{"formula": "BaSr3Sc2Ga2O10", "sg": "P1, No. 1", "xc": "DFT (r2SCAN)", "shear modulus μ [GPa]": 61, "E-modulus [GPa]": 157}
{"formula": "intermetallic HoScMg(210) surface", "sg": "Pnma, No. 62", "xc": "DFT (PBEsol)", "WF [eV]": 3.50}